monoclinic HfO2 (P21/c), Al on Hf's site next to W on Hf's site, charge -2, spin 3/2, about C1 symmetry, nucleus: O with 3 Hf at 2.07 to 2.12 Å, 2.8 Å from the atom with the most spin by PBEsol on HSE06 geometries => isotropic ¹⁷O hyperfine coupling a -11.3 MHz, axial ¹⁷O hyperfine coupling b (A∥ = a + 2b) -1.57 MHz, quadrupole coupling eQVzz/h of ¹⁷O 1.56 MHz, net spin on the atom (in its Voronoi cell) 0.054 electrons
monoclinic ZrO$_2$, Tc atom occupying a Zr lattice site, charge -1, spin 1, about C1 symmetry, nucleus: O with 3 Zr at 2.13 to 2.25 Å and 1 Tc at 2.22 Å, 2.22 Å from the atom with the most spin by PBEsol on HSE06 geometries => isotropic ¹⁷O hyperfine coupling a -5.68 MHz, axial ¹⁷O hyperfine coupling b (A∥ = a + 2b) -2.08 MHz, quadrupole coupling eQVzz/h of ¹⁷O -1.79 MHz, net spin on the atom (in its Voronoi cell) 0.032 electrons